{"compound": "β-Si3N4(0001) with 6.0 NH2 and 6.0 NH per nm²", "system": "N atom (in C4H13N2Si; bonded to H, C and Si; donating an H bond to N) of the adsorbed product of the step N-SiH2(NHtBu)* + NH2 → N-SiH(NH2)(NHtBu)* + H (earlier: SiH2(NHtBu)2 binds at N-H and loses NHtBu as tBuNH2), coverage 0.67 per nm²", "method": "r2SCAN on r2SCAN+rVV10 geometries", "remark": "the product may have lower forms", "Bader effective charge of nitrogen in the ground state [e]": -1.60, "atoms-in-molecules (AIM) charge on N with the core vacancy present and its charge counted [e]": -1.38, "adsorbate's uptake of Bader electrons in response to core ionisation (overstates the charge transfer)": 0.14}